First-principles data

LC-ωPBE-D3(BJ)/SMD//B3LYP-D4 run on aqueous cleavage of the Si-N bond of Si(OSi(OH)3)(OH)2-NHSiH3 (a cluster model of nitride with silica on it) by HF, 3 further explicit waters, etchant at 1 mol/L, associative path (remark: this method missed its lab check; the change with temperature is unreliable; ωB97M-V's Si-N barriers are far below those from measured etch rates) finished: log10 of the Eyring rate constant per bond (s⁻¹) at 80 °C and 1 M etchant = 5.3
r2SCAN-D4/SMD//B3LYP-D4 run on Ge–O scission in GeO2 by NH2OH(aq) (attacking atom: O, cluster model: Ge(OH)3-OGe(OH)3), 3 further explicit waters, etchant at 1 mol/L, associative path (remark: this method missed its lab check; the change with temperature is unreliable) finished: log10 of the Eyring rate constant per bond (s⁻¹) at 80 °C and 1 M etchant = 4.7
PBE0-D3(BJ)/SMD//B3LYP-D4 run on aqueous reaction Si(NH2)3-NHSi(NH2)3 + F⁻ (Si–N cleavage, SiN_x cluster model), 3 further explicit waters, etchant at 1 mol/L, associative path (remark: this method missed its lab check; the change with temperature is unreliable; ωB97M-V's Si-N barriers are far below those from measured etch rates) finished: log10 of the Eyring rate constant per bond (s⁻¹) at 80 °C and 1 M etchant = 0.4
PBE0-D3(BJ)/SMD//B3LYP-D4 run on aqueous oxidation of the Si-Si bond of SiH-Si across the dimer of a nine-atom cage cut from Si(100) and capped with H (a cluster model of silicon) by H2O2, 3 further explicit waters, etchant at 1 mol/L, multistep oxidation (remark: this method missed its lab check; the change with temperature is unreliable) finished: log10 of the Eyring rate constant per bond (s⁻¹) at 80 °C and 1 M etchant = -5.4
r2SCAN-D4/SMD//B3LYP-D4 run on the aqueous cleavage of the Si-O bond of Si(CH3)3-OSiH3 (a cluster model of a low-k organosilicate) by acetic acid, 3 further explicit waters, etchant at 1 mol/L, associative path (remark: this method missed its lab check; the change with temperature is unreliable) finished: log10 of the Eyring rate constant per bond (s⁻¹) at 80 °C and 1 M etchant = -5.5
r2SCAN-D4/SMD//B3LYP-D4 run on aqueous reaction of the OH⁻ ion with Si(OH)3-OB(OH)2 (a model cluster for borosilicate glass) that breaks the Si–O bond, 3 further explicit waters, etchant at 1 mol/L, associative path (remark: this method missed its lab check; the change with temperature is unreliable) finished: log10 of the Eyring rate constant per bond (s⁻¹) at 80 °C and 1 M etchant = 4.3
PBE0-D3(BJ)/SMD//B3LYP-D4 run on HF2⁻-mediated Al–O bond scission in the Al2O3 model cluster AlF2(H2O)-OAl(OH)2(H2O) in water, 3 further explicit waters, etchant at 1 mol/L, a path on which the metal first binds the new group (remark: this method missed its lab check; the change with temperature is unreliable; the metal has fewer neighbors than in many solids, so may react far more easily than its film; the metal may hold too few waters; ωB97M-V's barriers on metals are below measured ones; forms with a further bridge, which can be much lower, were left out) finished: log10 of the Eyring rate constant per bond (s⁻¹) at 80 °C and 1 M etchant = 9.0
LC-ωPBE-D3(BJ)/SMD//B3LYP-D4 run on Si–N bond cleavage in Si(NH2)3-N(SiH3)2 (a silicon nitride cluster model) by OH⁻ with N(CH3)4⁺ in aqueous solution, 3 further explicit waters, etchant at 1 mol/L, its parts already together, associative path (remark: this method missed its lab check; the change with temperature is unreliable; ωB97M-V's Si-N barriers are far below those from measured etch rates) finished: lg(k/s⁻¹) per bond from Eyring theory at 80 °C and c(preassociated etchant) = 1 mol/L = 1.5
r2SCAN-D4/SMD//B3LYP-D4 run on the aqueous oxidation of the Si-Si bond of Si(OSiH3)2(SiH3)-SiH3 (a cluster model of silicon under its native oxide) by H2O2, 3 further explicit waters, etchant at 1 mol/L, multistep oxidation (remark: this method missed its lab check; the change with temperature is unreliable) finished: log10 of the Eyring rate constant per bond (s⁻¹) at 80 °C and 1 M etchant = 2.4
r2SCAN-D4/SMD//B3LYP-D4 run on Si-N acid hydrolysis of Si(OSiH3)3-NHSiH3 (SiON cluster model) by H3O⁺(aq), 3 further explicit waters, etchant at 1 mol/L, associative path (remark: this method missed its lab check; the change with temperature is unreliable; ωB97M-V's Si-N barriers are far below those from measured etch rates) finished: log10 of the Eyring rate constant per bond (s⁻¹) at 80 °C and 1 M etchant = 2.6, log10 of the Eyring rate constant per bond (s⁻¹) at 160 °C and 1 M etchant = 2.7
DLPNO-CCSD(T)/CBS//B3LYP-D4 plus ωB97M-V/SMD solvation run on aqueous cleavage of the Si-H bond of Si(SiH3)3-H (a cluster model of silicon) by water (helped by F⁻), 3 further explicit waters, etchant at 1 mol/L, associative path (remark: this method missed its lab check; the change with temperature is unreliable) finished: log10 of the Eyring rate constant per bond (s⁻¹) at 80 °C and 1 M etchant = -9.2
PBE0-D3(BJ)/SMD//B3LYP-D4 run on Si–Si bond cleavage by aqueous F⁻ at the (100)-like SiH(OH)-Si edge site of the H-terminated Si10 cage cluster, 3 further explicit waters, etchant at 1 mol/L, associative path (remark: this method missed its lab check; the change with temperature is unreliable) finished: log10 of the Eyring rate constant per bond (s⁻¹) at 80 °C and 1 M etchant = 2.7
r2SCAN-D4/SMD//B3LYP-D4 run on the aqueous cleavage of the Si-O bond of SiH3-OSiH3 (a cluster model of hydrogen silsesquioxane) by water (helped by H3PO4), 3 further explicit waters, etchant at 1 mol/L, direct path with no adduct (remark: this method missed its lab check; the change with temperature is unreliable) finished: log10 of the Eyring rate constant per bond (s⁻¹) at 80 °C and 1 M etchant = 1.0, log10 of the Eyring rate constant per bond (s⁻¹) at 160 °C and 1 M etchant = 1.6
LC-ωPBE-D3(BJ)/SMD//B3LYP-D4 run on splitting of the Si–N linkage of Si(OSiH3)(NH2)2-NHSiH3 (a molecular model of silicon oxynitride) by a molecule of H3PO4 in aqueous media, 3 further explicit waters, etchant at 1 mol/L, associative path (remark: this method missed its lab check; the change with temperature is unreliable; probably overstates the barrier, as another protonated group would leave first; ωB97M-V's Si-N barriers are far below those from measured etch rates) finished: log10 of the Eyring rate constant per bond (s⁻¹) at 80 °C and 1 M etchant = 7.1, log10 of the Eyring rate constant per bond (s⁻¹) at 160 °C and 1 M etchant = 8.1
LC-ωPBE-D3(BJ)/SMD//B3LYP-D4 run on the aqueous cleavage of the Si-Si bond of SiH2(OH)-SiH2BH3⁻ (a cluster model of boron-doped silicon) by HF, 3 further explicit waters, etchant at 1 mol/L, associative path (remark: this method missed its lab check; the change with temperature is unreliable) finished: log10 of the Eyring rate constant per bond (s⁻¹) at 80 °C and 1 M etchant = -10.3
ωB97M-V/C-PCM//B3LYP-D4 run on the aqueous cleavage of the Si-O bond of Si(OSi(OH)3)F2-OSi(OH)3 (a cluster model of SiO2) by HF, 3 further explicit waters, etchant at 1 mol/L, associative path (remark: this method missed its lab check; the change with temperature is unreliable) finished: log10 of the Eyring rate constant per bond (s⁻¹) at 80 °C and 1 M etchant = 5.0
PBE0-D3(BJ)/SMD//B3LYP-D4 run on the aqueous cleavage of the Si-O bond of Si(OH)2-O in the ring Si(OH)2O(Si(OH)2O)2 (a cluster model of strained SiO2) by HF with H3O⁺, 3 further explicit waters, etchant at 1 mol/L, its parts already together, associative path (remark: this method missed its lab check; the change with temperature is unreliable) finished: lg(k/s⁻¹) per bond from Eyring theory at 80 °C and c(preassociated etchant) = 1 mol/L = 3.6
PBE0-D3(BJ)/SMD//B3LYP-D4 run on bond-breaking attack by aqueous OH⁻, with N(CH3)4⁺ present, on the Si–C bond of the low-k SiOCH model cluster Si(OSiH3)3–CH3, 3 further explicit waters, etchant at 1 mol/L, its parts already together, associative path (remark: this method missed its lab check; the change with temperature is unreliable) finished: lg(k/s⁻¹) per bond from Eyring theory at 80 °C and c(preassociated etchant) = 1 mol/L = -8.5
PBE0-D3(BJ)/SMD//B3LYP-D4 run on the aqueous oxidation of the Ge-Si bond of GeH3-SiH3 (a cluster model of SiGe) by peracetic acid, 3 further explicit waters, etchant at 1 mol/L, one-step oxidation (remark: this method missed its lab check; the change with temperature is unreliable; ωB97M-V's barriers for Ge and SiGe are far above those from measured etch rates) finished: log10 of the Eyring rate constant per bond (s⁻¹) at 80 °C and 1 M etchant = -3.3
LC-ωPBE-D3(BJ)/SMD//B3LYP-D4 run on the aqueous cleavage of the Si-Ge bond of SiH(OH)2-GeH3 (a cluster model of SiGe) by HF, 3 further explicit waters, etchant at 1 mol/L, associative path (remark: this method missed its lab check; the change with temperature is unreliable; ωB97M-V's barriers for Ge and SiGe are far above those from measured etch rates) finished: log10 of the Eyring rate constant per bond (s⁻¹) at 80 °C and 1 M etchant = 0.4
DLPNO-CCSD(T)/CBS//B3LYP-D4 plus ωB97M-V/SMD solvation run on neutral Si–N hydrolysis of SiF3-NH2 (Si3N4 cluster model) in water, 3 further explicit waters, in pure water, associative path (remark: this method missed its lab check; the change with temperature is unreliable; ωB97M-V's Si-N barriers are far below those from measured etch rates) finished: log10 of the reaction rate per bond in 1/s from the Eyring equation for pure water at 80 °C = 7.4, log10 of the reaction rate per bond in 1/s from the Eyring equation for pure water at 160 °C = 6.7
LC-ωPBE-D3(BJ)/SMD//B3LYP-D4 run on aqueous cleavage of the Si-O bond of Si(CH3)3-OSi(OH)3 (a cluster model of a silylated oxide or low-k film) by OH⁻ with N(CH3)4⁺, 3 further explicit waters, etchant at 1 mol/L, its parts already together, associative path (remark: this method missed its lab check; the change with temperature is unreliable) finished: lg(k/s⁻¹) per bond from Eyring theory at 80 °C and c(preassociated etchant) = 1 mol/L = 0.0
PBE0-D3(BJ)/SMD//B3LYP-D4 run on HF2⁻-mediated Si–O bond scission in the SiO2 model cluster Si(OH)3-OSiF3 in water, 3 further explicit waters, etchant at 1 mol/L, associative path (remark: this method missed its lab check; the change with temperature is unreliable) finished: log10 of the Eyring rate constant per bond (s⁻¹) at 80 °C and 1 M etchant = 6.5
LC-ωPBE-D3(BJ)/SMD//B3LYP-D4 run on the aqueous cleavage of the Si-N bond of Si(NHSiH3)F2-NHSiH3 (a cluster model of silicon nitride) by HF2⁻, 3 further explicit waters, etchant at 1 mol/L, associative path (remark: this method missed its lab check; the change with temperature is unreliable; ωB97M-V's Si-N barriers are far below those from measured etch rates) finished: log10 of the Eyring rate constant per bond (s⁻¹) at 80 °C and 1 M etchant = 6.3